Computed values

A neutral vanadium-site vacancy (v_V) (site 1 of 3) in V3Ta2HfC6 (P4mm) (pure-element reservoirs, 48-atom supercell) was studied in SG4 (remark: doubtful: it includes the strain energy of another functional's geometry), where its energy of formation equals 4.58 eV. A neutral Te-on-Sn antisite defect (TeSn) (next to 5 Se and 1 Te) in Sn3Ge3Se5Te (P1) (pure-element reservoirs, 36-atom supercell) was studied in MS0 (remark: doubtful: it includes the strain energy of another functional's geometry), where its energy of formation equals 1.41 eV. A neutral P vacancy (4-fold site) in Na3Ca3InP4 (P63mc) (44-atom cell, from the pure elements) was studied in MACE-MPA-0 (machine-learned potential), where its energy of formation equals 2.29 eV. A neutral Se-on-Pt antisite defect (SePt) in PtTiS2Se2 (Pm) (pure-element reservoirs, 24-atom supercell) was studied in HSE (remark: doubtful: it includes the strain energy of another functional's geometry), where its energy of formation equals 2.52 eV. A neutral Ga-site vacancy (VGa) (site 3 of 3) in Al2Ga3In2Sb7 (Imm2) (pure-element reservoirs, 28-atom supercell) was studied in HSE (remark: doubtful: it includes the strain energy of another functional's geometry), where its energy of formation equals 3.13 eV. A neutral Se-site vacancy (VSe) (site 2 of 2) in Li2RbCsSe2 (P4mm) (pure-element reservoirs, 48-atom supercell) was studied in HSE (remark: doubtful: it includes the strain energy of another functional's geometry), where its energy of formation equals 4.76 eV. A neutral Ga vacancy (site 2 of 4) in Y2AgGa9 (P4/mmm) (24-atom cell, from the pure elements) was studied in PET-OMat-S (machine-learned potential), where its energy of formation equals 1.03 eV. A neutral Te vacancy (site 3 of 4) in MgHg4SeTe4 (Imm2) (30-atom cell, from the pure elements) was studied in r²SCAN+D3(BJ)-ATM, where its energy of formation equals 1.87 eV. Within PET-MAD-S 1.6 (machine-learned potential), a neutral N-site vacancy (VN) in Ti2BN (Cmcm) (pure-element reservoirs, 32-atom supercell) is found to have an energy of formation of 3.73 eV. Within GGA-PBEsol, a neutral Se vacancy (site 2 of 4) in MgPbSn4Se6 (P2/m) (24-atom cell, from the pure elements) is found to have an energy of formation of 2.15 eV. Within DFT-LDA, a neutral H interstitial defect (H_i) in iridium monoboride (P6_3/mmc) (Ir-rich case, periodic cell with 32 atoms) (remark: doubtful: it includes the strain energy of another functional's geometry) is found to have an energy of formation of 1.41 eV. Within HSE, a neutral He interstitial in Lu2Si2O7 (P21/c) (44-atom cell, from the pure elements) is found to have an energy of formation of 0.82 eV. A neutral Ge-on-Si antisite defect (GeSi) (site 4 of 4) in SnSi7Ge8 (P-42m) (pure-element reservoirs, 32-atom supercell) was studied in HSE (remark: doubtful: it includes the strain energy of another functional's geometry), where its energy of formation equals -0.01 eV. Within HSE, a neutral Sc-site vacancy (VSc) in ScBaP (P4/nmm) (pure-element reservoirs, 24-atom supercell) (remark: doubtful: it includes the strain energy of another functional's geometry) is found to have an energy of formation of 1.01 eV. Within PET-OMAD-S (machine-learned potential), a neutral Rh-site vacancy (VRh) in GaRhMg4 (I4/mcm) (pure-element reservoirs, 24-atom supercell) is found to have an energy of formation of 1.81 eV. A neutral In-on-Al antisite defect (InAl) (site 3 of 4) in Al4InP4As (Imm2) (pure-element reservoirs, 30-atom supercell) was studied in PET-OMat-S (machine-learned potential), where its energy of formation equals 0.78 eV. A neutral Al self-interstitial (Al_i) in AlGa5InSb7 (Cm) (pure-element reservoirs, 28-atom supercell) was studied in vdW-DF-cx (remark: doubtful: it includes the strain energy of another functional's geometry), where its energy of formation equals 1.79 eV. A neutral Si-on-Mn antisite defect (SiMn) (6-fold site) in Mn4YSi2 (Cmmm) (pure-element reservoirs, 28-atom supercell) was studied in r²SCAN (remark: doubtful: the cells may be in different spin or electronic states, so their differences needn't come from the stated change), where its energy of formation equals -2.27 eV. A neutral Nb-on-Ti antisite (site 2 of 2) in Ti2HfNb2C5 (R3m) (40-atom cell, from the pure elements) was studied in PET-OMAD-S (machine-learned potential), where its energy of formation equals 0.41 eV. A neutral Li-on-Na antisite defect (LiNa) in Ta2LiNaS4 (P-3m1) (pure-element reservoirs, 72-atom supercell) was studied in MACE-MPA-0 (machine-learned potential), where its energy of formation equals -0.12 eV. A neutral Li interstitial defect (Li_i) in cubic cadmium peroxide (Cd-rich case, periodic cell with 24 atoms) was studied in TPSS (remark: doubtful: it includes the strain energy of another functional's geometry), where its energy of formation equals -0.82 eV. A neutral Ta-site vacancy (VTa) (next to 4 Mo and 10 Ta) in MoTa3 (P4/nmm) (Ta-rich case, periodic cell with 32 atoms) was studied in r²SCAN, where its energy of formation equals 4.17 eV. A neutral Ru-site vacancy (VRu) in Pt6RhRu (P4/mmm) (pure-element reservoirs, 32-atom supercell) was studied in GGA-PBEsol, where its energy of formation equals 0.60 eV. A neutral Te-site vacancy (VTe) (5-fold site) in ZnCaBaTe3 (Cmcm) (pure-element reservoirs, 36-atom supercell) was studied in PET-OMat-S+D3(BJ) (machine-learned potential), where its energy of formation equals 2.55 eV.